When Ag8Al7NbO16 (P-3m1) is calculated with r²SCAN, the elastic shear modulus is 42 GPa and the modulus of elasticity is 116 GPa. When PbSe2 (lead diselenide) (I4/mcm) is calculated with r²SCAN, the elastic shear modulus is 20 GPa and the modulus of elasticity is 54 GPa. When Na2GeOS2 (Cmc21) is calculated with r²SCAN, the elastic shear modulus is 16 GPa and the modulus of elasticity is 40 GPa. When Tl2GeO3 (Cmc21) is calculated with r2SCAN+rVV10, the elastic shear modulus is 18 GPa and the modulus of elasticity is 44 GPa.